Simulation summary

Calculations on CuZnPt2Ba4Sb4 in #44 (-3% uniaxial strain along [001]) with BEEF-vdW yield a DOS within ~0.4 eV of E_F of 0.255 states/eV per atom, a total energy per atom referenced to zero strain of 6.909 meV atom⁻¹ and an applied uniaxial stress (σ > 0 for tension) of -2.436 GPa.
With GAM, we obtain for Ag2FePd3 in #123 a DOS within ~0.4 eV of E_F of 0.674 states/eV per atom, a degree of spin polarisation around E_F of -51.96 % and a largest atomic spin magnetic moment of 3.360 μB.
Calculations on CaPd2Zn2 in Fmmm with WC yield a DOS within ~0.4 eV of E_F of 0.355 states/eV per atom.
With LDA, we obtain for Ga2InZnSr in #5 a DOS within ~0.4 eV of E_F of 0.314 states/eV per atom.
With LDA, we obtain for ZrTe in #129 a DOS within ~0.4 eV of E_F of 0.664 states/eV per atom.
With HISS+SOC, we obtain for La5Ta2O12 in C2/m (remark: doubtful: a missing or small moment may come from starting with too little spin, or none) a DOS within ~0.4 eV of E_F of 0.074 states/eV per atom.
With r2SCAN, we obtain for Ta2MgO5 in #63 a DOS within ~0.4 eV of E_F of 0.120 states/eV per atom.
Calculations on TiPbSe3 in #2 with PBEsol yield a DOS within ~0.4 eV of E_F of 0.313 states/eV per atom, a Voigt–Reuss–Hill shear modulus of 14.11 GPa, a Hill-averaged Young's modulus of 37.46 GPa, a maximum zone-centre phonon frequency ω_max of the modelled cell of 333.6 1/cm, a Hill-averaged Poisson ratio of 0.328 and a longitudinal wave velocity of the polycrystalline aggregate of 2.849 km/s.
With PBEsol, we obtain for WV6O12 in #148 a DOS within ~0.4 eV of E_F of 0.596 states/eV per atom and a degree of spin polarisation around E_F of 81.81 %.
Calculations on W3Te4 in #176 (+1.5% uniaxial strain along [1-100]) with SOGGA yield a DOS within ~0.4 eV of E_F of 0.564 states/eV per atom, a total energy per atom referenced to zero strain of 1.571 meV atom⁻¹ and an applied uniaxial stress (σ > 0 for tension) of 1.446 GPa.
Calculations on CoLuC in #131 with rev-vdW-DF2 yield a DOS within ~0.4 eV of E_F of 0.665 states/eV per atom, a degree of spin polarisation around E_F of -21.15 % and a largest atomic spin magnetic moment of 0.393 μB.
Calculations on AlTa5 in #65 with PBEsol yield a DOS within ~0.4 eV of E_F of 0.943 states/eV per atom.
Calculations on GaFeGe in #129 with HSE06 yield a DOS within ~0.4 eV of E_F of 0.301 states/eV per atom.
With SCAN+rVV10, we obtain for Sb2Ga2Al3As7 in #160 a DOS within ~0.4 eV of E_F of 0.317 states/eV per atom.
Calculations on Zn3Al in Pm-3m with WC+SOC yield a DOS within ~0.4 eV of E_F of 0.309 states/eV per atom.
Calculations on NbTi2Zr3N6 in #156 with LDA (VWN) yield a DOS within ~0.4 eV of E_F of 0.395 states/eV per atom.
With optB88-vdW, we obtain for Sn3TeSe8 in #166 (+0.75% shear strain between [11-20] and [0001]) a DOS within ~0.4 eV of E_F of 0.180 states/eV per atom.
Calculations on TiAg in P-6m2 (3 + 3 superlattice) with PBEsol yield a DOS within ~0.4 eV of E_F of 0.862 states/eV per atom, an intraband plasma frequency ω_p (isotropic average) of 3.081 eV, an in-plane Drude plasma frequency of 3.442 eV, an intraband plasma energy for polarisation parallel to the c axis of 2.185 eV, a direction-averaged ρλ of 18.43 10⁻¹⁶ Ω m² and a basal-plane ρλ of 14.60 10⁻¹⁶ Ω m².
Calculations on Zr4SeS3 in #107 with optB88-vdW yield a DOS within ~0.4 eV of E_F of 0.634 states/eV per atom.
Calculations on CaNbO3 in I4/mcm with LDA yield a DOS within ~0.4 eV of E_F of 0.313 states/eV per atom.
With AM05, we obtain for CaZn5Te6 in P-31m a DOS within ~0.4 eV of E_F of 0.339 states/eV per atom and a maximum zone-centre phonon frequency ω_max of the modelled cell of 225.0 1/cm.
Calculations on MnReIr10 in C2/m with r2SCAN+SOC yield a DOS within ~0.4 eV of E_F of 0.812 states/eV per atom, a largest atomic spin magnetic moment of 3.510 μB and a magnitude of the largest atomic orbital magnetic moment of 0.081 μB.
Calculations on GaAuPtMg2 in #15 with SG4 yield a DOS within ~0.4 eV of E_F of 0.305 states/eV per atom.
With LDA, we obtain for Ir4Ni2AlIn5 in I4/mmm a DOS within ~0.4 eV of E_F of 0.335 states/eV per atom.